First-principles data

HSE06 hybrid DFT predicts that In on Hf's site in HfO2 [Pca21] (charge -2, spin 1/2, about C1 symmetry, nucleus: Hf with 7 O at 2.03 to 2.29 Å, 3.67 Å from the atom with the most spin) (remark: this charge is never the stable one; the electron may be partly the host's own; the isotropic part lacks core polarization) has a principal ¹⁷⁷Hf hyperfine value (smallest in size) of 6.30 MHz, a principal ¹⁷⁷Hf hyperfine value (middle in size) of 6.94 MHz and a principal ¹⁷⁷Hf hyperfine value (largest in size) of 7.55 MHz.

LDA on r²SCAN+rVV10 geometries gives the V(110)/w-Al0.75Sc0.25N(0001)/V(110) capacitor in short circuit (8 layers of cations, ordered alloy, minority-cation zigzag chains, bcc V electrode at the film's in-plane lattice constant, monodomain) (remark: the same calculation in HSE06 missed its lab check; the electrode is strained by up to 5.3%; an interface reacted) an electron barrier (interface that the polarization points away from) of 0.88 eV, an electron barrier (interface that the polarization points toward) of 1.38 eV, a hole barrier (interface that the polarization points away from) of 2.70 eV and a hole barrier (interface that the polarization points toward) of 2.20 eV.